Calculated properties

When YMgZn$_{4}$ (P6/mmm, #191) is calculated with r2SCAN, the width of hyperbolic range is 0.00 eV and the mean interband ε2 from 800 to 2500 nm is 38. We ran r2SCAN on Y$_{9}$Mg$_{5}$Ni$_{4}$ (P4/mmm, #123) and found that its width of hyperbolic range is 0.00 eV and its mean interband ε2 from 800 to 2500 nm is 38. We ran r2SCAN on PaTcPO (P4/nmm, #129) and found that its width of hyperbolic range is 0.00 eV and its mean interband ε2 from 800 to 2500 nm is 31. We ran r2SCAN on Ti$_{6}$NiS$_{2}$ (P-62m, #189) and found that its width of hyperbolic range is 0.00 eV and its mean interband ε2 from 800 to 2500 nm is 48.